Calculations on KInSb (space group C2/m) with HSE yield a mean distance from In to its 4 nearest neighbours of 2.934 Å.
Calculations on La2Ni4InPb (space group P2/m, no. 10) (periodic 2/2 multilayer) with r²SCAN yield a mean distance from In to its 4 nearest neighbours of 2.673 Å and a mean distance from Pb to its 4 nearest neighbours of 2.708 Å.